F-43m AlSb(110)/F-43m InP(110) heterostructure; HSE (remark: this method missed its lab check); conduction offset (film less substrate): 0.98 eV
I-42d CuGaTe2(110)/F-43m AlSb(110) heterostructure; r2SCAN+rVV10 with HSE06 band edges (remark: this method missed its lab check); conduction offset (film less substrate): -0.28 eV